r²SCAN gives CaGe(PO₄)₂ (space group C2/c) an electron DOS mass mde of 0.72 m_0, an effective density of states for electrons at room temperature of 1.5e+19 per cm³, a spacing of the two lowest CBs of 0.22 eV, an effective mass (holes) of 2.1 m_0, a mdh* of 2.5 m_0 and an effective DOS Nv (T = 300 K) of 9.9e+19 per cm³.

r²SCAN gives AgAsS₂ (space group P2₁) an electron DOS mass mde of 0.53 m_0, an effective density of states for electrons at room temperature of 9.7e+18 per cm³, a spacing of the two lowest CBs of 0.85 eV, an effective mass (holes) of 0.69 m_0, a mdh* of 1.5 m_0 and an effective DOS Nv (T = 300 K) of 4.6e+19 per cm³.